Computed values

GGA-PBEsol gives Co4Ni4Pt (#139) a formation energy per atom of -0.04 eV atom⁻¹. HSE gives ordered Sn0.25Ge0.5Si0.25C (#82) a formation energy per atom of 0.34 eV atom⁻¹. GGA-PBEsol gives B2 AlY a formation energy per atom of -0.44 eV atom⁻¹. DFT-LDA gives MgHfIr2 (P4/mmm) (remark: doubtful: it includes the strain energy of another functional's geometry) a formation energy per atom of -0.83 eV atom⁻¹.